Task: estimate the SevenNet-0 (machine-learned potential) result for HfZrNbN₃ (hafnium zirconium niobium nitride) (P3m1, #156).
Answer: lowest zone-centre optic mode frequency (negative when imaginary) 90.90 cm-1

Task: estimate the SevenNet-l3i5 (machine-learned potential) result for AgCuIn6 (C2/m).
Answer: lowest zone-centre optic mode frequency (negative when imaginary) 18.90 cm-1

Task: estimate the PET-OMAD-S (machine-learned potential) result for CaZrBi₂ intermetallic (R3̄m, #166).
Answer: lowest zone-centre optic mode frequency (negative when imaginary) 88.44 cm-1

Q: What does PET-MAD-S 1.6 (machine-learned potential) give for Ba₂CaF₆ (barium calcium fluoride) (P3̄m1, #164)?
A: The lowest zone-centre optic mode frequency (negative when imaginary) is 61.43 cm-1.

Task: estimate the MACE-MPA-0+D3(BJ) (machine-learned potential) result for GeCr₂SiTe₆ (R3, #146).
Answer: lowest zone-centre optic mode frequency (negative when imaginary) 64.60 cm-1

Task: estimate the PBEsol result for HfTaNbC₃ (hafnium tantalum niobium carbide) (I4mm, #107).
Answer: lowest zone-centre optic mode frequency (negative when imaginary) 143.9 cm-1

Task: estimate the MEAM (force field) result for PtNi5 (C2/m).
Answer: lowest zone-centre optic mode frequency (negative when imaginary) 99.59 cm-1

Task: estimate the PET-OMat-S (machine-learned potential) result for Nb₂WMo₃ intermetallic (Cmm2, #35).
Answer: lowest zone-centre optic mode frequency (negative when imaginary) 62.44 cm-1

Task: estimate the PET-MAD-S 1.6 (machine-learned potential) result for ZrPtGe₂ (zirconium platinum germanide) (Pmn2₁, #31).
Answer: lowest zone-centre optic mode frequency (negative when imaginary) 48.26 cm-1

Q: What does PET-OMat-S (machine-learned potential) give for EuSnN₂ (europium tin nitride) (P3m1, #156)?
A: The lowest zone-centre optic mode frequency (negative when imaginary) is 76.96 cm-1.

Task: estimate the MACE-MPA-0 (machine-learned potential) result for Ti₂NbN₃ (titanium niobium nitride) (Immm, #71).
Answer: lowest zone-centre optic mode frequency (negative when imaginary) 109.4 cm-1

Task: estimate the SevenNet-l3i5 (machine-learned potential) result for Co₃Pd intermetallic (Imm2, #44).
Answer: lowest zone-centre optic mode frequency (negative when imaginary) 24.53 cm-1

Task: estimate the PET-OMat-S (machine-learned potential) result for Mn₃S₂Se (Immm, #71).
Answer: lowest zone-centre optic mode frequency (negative when imaginary) 98.08 cm-1

Task: estimate the PBEsol result for SnGeSeTe (R3m, #160).
Answer: lowest zone-centre optic mode frequency (negative when imaginary) 68.54 cm-1

Task: estimate the PET-OMat-S (machine-learned potential) result for VNiSi (vanadium nickel silicide) (F4̄3m, #216).
Answer: lowest zone-centre optic mode frequency (negative when imaginary) 280.9 cm-1

Q: What does PBEsol give for Tl2ClBr (R-3m)?
A: The lowest zone-centre optic mode frequency (negative when imaginary) is 34.03 cm-1.

Task: estimate the PBE result for BaCd₂SbBi (P3m1, #156).
Answer: lowest zone-centre optic mode frequency (negative when imaginary) 33.72 cm-1

Task: estimate the PET-MAD-S 1.6 (machine-learned potential) result for In₂CTe (R3m, #160).
Answer: lowest zone-centre optic mode frequency (negative when imaginary) 61.04 cm-1

Q: What does Stillinger-Weber (force field) give for HgCdSTe (R3m, #160)?
A: The lowest zone-centre optic mode frequency (negative when imaginary) is 55.76 cm-1.

Q: What does MACE-MPA-0 (machine-learned potential) give for TiMoN (I41md)?
A: The lowest zone-centre optic mode frequency (negative when imaginary) is 125.7 cm-1.

Q: What does PET-OMat-S+D3(BJ) (machine-learned potential) give for LiAg₃Cl₄ (lithium silver chloride) (C2/m, #12)?
A: The lowest zone-centre optic mode frequency (negative when imaginary) is 40.36 cm-1.

Task: estimate the PBEsol result for Sb2SeTe2 (C2/m).
Answer: lowest zone-centre optic mode frequency (negative when imaginary) 38.22 cm-1

Task: estimate the PBEsol result for SrBaF₂I₂ (P2₁/m, #11).
Answer: lowest zone-centre optic mode frequency (negative when imaginary) 14.39 cm-1

Task: estimate the PET-OMat-S (machine-learned potential) result for ZrNiGe₂ (zirconium nickel germanide) (Pmn2₁, #31).
Answer: lowest zone-centre optic mode frequency (negative when imaginary) 66.95 cm-1